First-principles data

Nb₆S₃SeSi₃Te₂ [P31m, #157] by HSE06+D3(BJ) => DOS within ~0.4 eV of EF 0.276 states/eV per atom
In2Cu2Sn [C2/c] by DFT-r2SCAN => DOS within ~0.2 eV of EF 0.323 states/eV per atom, arithmetic mean of the Voigt and Reuss shear moduli 30.00 GPa, Young's modulus (Voigt–Reuss–Hill average) 78.85 GPa, Poisson's ratio νH in the Hill approximation 0.314, longitudinal sound velocity vl (polycrystalline) 3.761 km s⁻¹, polycrystalline transverse sound velocity 1.957 km s⁻¹
Cl₃FRb₂V [Immm, #71], (1 0 0)-oriented surface, d_slab = 10.5 Å by r²SCAN+D3(BJ)-ATM (remark: not the ground state) => highest spin moment of any atom 2.385 Bohr magnetons
Ag₄CoSc₅ [P4/mmm, #123], (1 1 0)-oriented surface, d_slab = 9.2 Å by DFT-HSE06 (remark: doubtful) => WF 3.50 eV
Bi₅PtSr₈ [I4̄, #82], neutral N interstitial, vs. pure elements, 28 atoms/cell by r²SCAN+D3(BJ) (remark: doubtful: it includes the strain energy of another functional's geometry) => formation energy -0.05 eV
B2 AlCo [Pm3̄m, #221], Ge on the Al site, on 1 of 16 sublattice sites by DFT-PBEsol => energy of substitution 0.80 eV
ordered AgCl₀.₅Br₀.₅ [Fmm2, #42], (0 1 0)-oriented surface, d_slab = 5.9 Å by DFT-r2SCAN => surface energy 0.14 J m-2
Ga2SiS [I-42d], Zn substituting for Ga, 1 in 20 by DFT-r2SCAN => energy of substitution 0.79 eV
φ-AgIn₂, Lu on the In site, on 1 of 16 sublattice sites by PET-MAD-S 1.6 (machine-learned potential) => energy of substitution -1.08 eV
La2Rh3Zn [P63/mmc], (10-10) surface, 4.8 Å film by DFT-HSE06 => calculated band-gap energy 0.00 eV
AlCo₂Nb [I4̄m2, #119] by r²SCAN+rVV10 => DOS within ~0.4 eV of EF 0.727 states/eV per atom
CoPPd [P4/nmm, #129], (1 0 0)-oriented surface, d_slab = 8.9 Å by DFT-r2SCAN => WF 4.87 eV
Al₄GaInP₂Sb₄ [Cm, #8] by DFT-HSE06 => hole eff. mass (directional harmonic avg.) 0.201 mₑ, arithmetic mean of the Voigt and Reuss shear moduli 35.97 GPa, Young's modulus (Voigt–Reuss–Hill average) 90.42 GPa, ΔH_mix relative to GaAl₂PSb₂ (Imm2) and InAl₂PSb₂ (Imm2) 1.134 meV per atom, Poisson's ratio νH in the Hill approximation 0.257, calculated Vickers hardness (empirical relation) 5.431 GPa
beta-O₄SiSr₂ [P2₁/c, #14], Ba on the Sr site (8-fold site), on 1 of 8 sublattice sites by DD-r²SCANH => calculated maximum gap around the Fermi energy 7.886 eV, calculated occupied-unoccupied gap 7.886 eV
CrHf₂N₆Zr₃ [P3̄m1, #164], Mo on the Hf site, on 1 of 6 sublattice sites by DFT-r2SCAN (remark: doubtful) => net spin magnetization integrated over the cell 7.432 Bohr magnetons
RhSi₃Y₃ [P1̄, #2], Bi on the Si site (next to 1 Rh, 1 Si and 7 Y), on 1 of 12 sublattice sites by HISS => DOS within ~0.4 eV of EF 0.382 states/eV per atom
cubic CZr, S on the C site, on 1 of 16 sublattice sites by DFT (LDA) (remark: doubtful: it includes the strain energy of another functional's geometry) => energy of substitution -1.75 eV
AgSnY [P6₃mc, #186], (101̄0)-oriented surface, d_slab = 16.2 Å by WC (remark: doubtful: it includes the strain energy of another functional's geometry) => surface energy 1.51 J m-2
Pd₆Sn₂Te [P6̄2m, #189], neutral Pd-on-Sn antisite defect, vs. pure elements, 27 atoms/cell by PET-OMat-S (machine-learned potential) => formation energy 1.35 eV
2H-MoSSe [P63mc], sheet, 2 layers by SCAN => electron effective mass 0.47 mₑ
monoclinic As₂Zn, (0 0 1)-oriented surface, d_slab = 7.8 Å by HSE12 => calculated band-gap energy 1.62 eV; vs observed: bulk As2Zn (P21/c): band gap = 0.92 eV
CdZn3S2Te2 [P3m1], (11-20) surface, 6.2 Å film by DFT-HSE06 => calculated band-gap energy 2.71 eV
Ti3Al [P63/mmc], Ag substituting for Al, 1 in 6 by DFT-HSE06 (remark: doubtful: it includes the strain energy of another functional's geometry) => energy of substitution 1.99 eV
La4In3 [R-3], (10-10) surface, 8.4 Å film by DFT-HSE06 => calculated band-gap energy 0.00 eV
Se₆Sn₂Ta [R3̄, #148] by revTPSS (remark: doubtful: it includes the strain energy of another functional's geometry) => E_form -0.51 eV per atom
Ta₂W₃ [R3̄m, #166], (101̄1)-oriented surface, d_slab = 15.0 Å by DFT-HSE06 => DOS within ~0.2 eV of EF 0.472 states/eV per atom
CHf₂Zn [Cmcm, #63] by PET-MAD-S 1.6 (machine-learned potential) (remark: without LO-TO splitting) => highest phonon wavenumber at q = 0 (without LO–TO splitting) 576 1/cm
Hf6NiSi2 [P-62m], Ge substituting for Si, 1 in 6 by DFT-r2SCAN => DOS within ~0.4 eV of EF 0.799 states/eV per atom
LaY2LuO6 [R3] by DFT-HSE06 => calculated maximum gap around the Fermi energy 5.791 eV, calculated occupied-unoccupied gap 5.791 eV
Cl₂OPd₂ [I4₁/amd, #141], neutral vacancy on the Cl sublattice, vs. pure elements, 30 atoms/cell by DFT-PBEsol => formation energy 2.48 eV
TiNbCo6 [Fm-3m], neutral H interstitial, 32-atom cell by optB86b-vdW => DOS within ~0.4 eV of EF 1.152 states/eV per atom
Al₂SeSi [I4̄2d, #122], (1 1 0)-oriented surface, d_slab = 10.1 Å by DFT (LDA) => calculated band-gap energy 0.58 eV